Relaxed structures from a DFT study of CNH2 adsorbed on Pt(111)

They can include metastable forms and reference structures, such as a clean host or a free molecule. Learned potentials proposed many of the starting structures, and made any amorphous part.

A slab (CH2NPt76), relaxed in rev-vdW-DF2 with the first 38 atoms held:
80
Lattice="12.1874 0 0 -6.0937 10.5546 0 0 0 22.5" pbc="T T F"
Pt 0 0 6
Pt 4.811 0.555 6
Pt 9.622 1.111 6
Pt 2.245 1.667 6
Pt 7.056 2.222 6
Pt -0.321 2.777 6
Pt 4.49 3.333 6
Pt 9.301 3.889 6
Pt 1.924 4.444 6
Pt 6.735 5 6
Pt -0.641 5.555 6
Pt 4.169 6.111 6
Pt -3.207 6.666 6
Pt 1.604 7.222 6
Pt 6.414 7.777 6
Pt -0.962 8.333 6
Pt 3.849 8.888 6
Pt -3.528 9.444 6
Pt 1.283 9.999 6
Pt 3.207 0.37 8.283
Pt 8.018 0.926 8.283
Pt 0.641 1.481 8.283
Pt 5.452 2.037 8.283
Pt 10.263 2.592 8.283
Pt 2.886 3.148 8.283
Pt 7.697 3.703 8.283
Pt 0.321 4.259 8.283
Pt 5.132 4.814 8.283
Pt -2.245 5.37 8.283
Pt 2.566 5.925 8.283
Pt 7.377 6.481 8.283
Pt 0 7.036 8.283
Pt 4.811 7.592 8.283
Pt -2.566 8.147 8.283
Pt 2.245 8.703 8.283
Pt -5.132 9.258 8.283
Pt -0.321 9.814 8.283
Pt 4.49 10.369 8.283
Pt 1.604 0.189 10.54
Pt 6.424 0.73 10.535
Pt 11.23 1.292 10.538
Pt 3.855 1.862 10.536
Pt 8.667 2.392 10.54
Pt 1.294 2.975 10.541
Pt 6.1 3.517 10.539
Pt -1.283 4.073 10.535
Pt 8.335 5.183 10.538
Pt 0.965 5.742 10.539
Pt -1.617 6.852 10.537
Pt 0.64 8.513 10.538
Pt -1.935 9.625 10.535
Pt 3.545 4.659 10.572
Pt 5.769 6.304 10.575
Pt 3.216 7.408 10.573
Pt -4.201 7.961 10.572
Pt 5.449 9.067 10.573
Pt 2.904 10.157 10.558
Pt 0.029 0.059 12.834
Pt 4.823 0.562 12.823
Pt 9.631 1.113 12.838
Pt 2.261 1.681 12.832
Pt 7.066 2.213 12.833
Pt -0.322 2.798 12.83
Pt 4.5 3.333 12.832
Pt 9.313 3.89 12.831
Pt 1.921 4.449 12.842
Pt 6.767 4.968 12.827
Pt -0.648 5.557 12.829
Pt -3.2 6.671 12.835
Pt 1.553 7.225 12.834
Pt -0.968 8.348 12.831
Pt -3.509 9.462 12.842
Pt 1.288 10.003 12.838
Pt 4.137 6.069 12.968
Pt 6.478 7.811 12.966
Pt 3.83 8.926 12.956
C 4.867 7.534 14.115
N 4.845 7.564 15.46
H 4.072 7.14 15.969
H 5.467 8.188 15.969

A slab (CH2NPt76), relaxed in rev-vdW-DF2 with the first 38 atoms held:
80
Lattice="12.1874 0 0 -6.0937 10.5546 0 0 0 22.5" pbc="T T F"
Pt 0 0 6
Pt 4.811 0.555 6
Pt 9.622 1.111 6
Pt 2.245 1.667 6
Pt 7.056 2.222 6
Pt -0.321 2.777 6
Pt 4.49 3.333 6
Pt 9.301 3.889 6
Pt 1.924 4.444 6
Pt 6.735 5 6
Pt -0.641 5.555 6
Pt 4.169 6.111 6
Pt -3.207 6.666 6
Pt 1.604 7.222 6
Pt 6.414 7.777 6
Pt -0.962 8.333 6
Pt 3.849 8.888 6
Pt -3.528 9.444 6
Pt 1.283 9.999 6
Pt 3.207 0.37 8.283
Pt 8.018 0.926 8.283
Pt 0.641 1.481 8.283
Pt 5.452 2.037 8.283
Pt 10.263 2.592 8.283
Pt 2.886 3.148 8.283
Pt 7.697 3.703 8.283
Pt 0.321 4.259 8.283
Pt 5.132 4.814 8.283
Pt -2.245 5.37 8.283
Pt 2.566 5.925 8.283
Pt 7.377 6.481 8.283
Pt 0 7.036 8.283
Pt 4.811 7.592 8.283
Pt -2.566 8.147 8.283
Pt 2.245 8.703 8.283
Pt -5.132 9.258 8.283
Pt -0.321 9.814 8.283
Pt 4.49 10.369 8.283
Pt 1.603 0.179 10.539
Pt 6.421 0.736 10.533
Pt 11.227 1.294 10.542
Pt 3.855 1.853 10.54
Pt 8.665 2.404 10.54
Pt 1.289 2.963 10.533
Pt 6.096 3.518 10.541
Pt -1.274 4.078 10.541
Pt 8.336 5.185 10.539
Pt -1.595 6.851 10.541
Pt -4.17 7.96 10.532
Pt -1.914 9.624 10.537
Pt 3.537 4.639 10.562
Pt 0.979 5.751 10.56
Pt 5.758 6.293 10.569
Pt 3.212 7.406 10.569
Pt 0.66 8.506 10.56
Pt 5.437 9.068 10.567
Pt 2.896 10.173 10.56
Pt 0.017 0.011 12.836
Pt 4.816 0.559 12.836
Pt 9.626 1.134 12.842
Pt 2.264 1.661 12.831
Pt 7.064 2.241 12.835
Pt -0.315 2.782 12.831
Pt 4.502 3.33 12.844
Pt 9.315 3.901 12.83
Pt 1.92 4.402 12.828
Pt 6.758 5.002 12.84
Pt -0.631 5.563 12.84
Pt -3.184 6.67 12.833
Pt 6.474 7.788 12.827
Pt -0.951 8.344 12.841
Pt -3.508 9.456 12.832
Pt 1.266 10.052 12.83
Pt 1.586 7.224 12.945
Pt 4.2 6.078 12.965
Pt 3.869 8.944 12.963
C 3.289 7.424 14.125
N 3.251 7.42 15.469
H 3.225 6.537 15.976
H 3.003 8.269 15.973
